First-principles data

We ran PBEsol on HSE06 geometries on Fe on Ga's site next to Sc on Ga's site in wurtzite GaN (P63mc) (charge 0, spin 5/2, about C1 symmetry, nucleus: Ga with 4 N at 1.94 to 1.95 Å, 3.21 Å from the atom with the most spin) and found that its net spin within the atom's Voronoi cell is 0.014 electrons.